Calculated properties

When Ga2AlZr6C3 (space group C2/m) is calculated with BEEF-vdW, the formation energy is -0.7 eV/atom. We ran AM05 on TiBa2S2Te2 (space group I4/mmm) (remark: doubtful: it includes the strain energy of another functional's geometry) and found that its formation energy is -1.7 eV/atom. We ran DFT-HSE06 on Zn2AuTa3 (space group P4/mmm) and found that its formation energy is 0.0 eV/atom. We ran DFT-PBEsol on CdLiNaO2 (space group P3m1) and found that its formation energy is -1.4 eV/atom.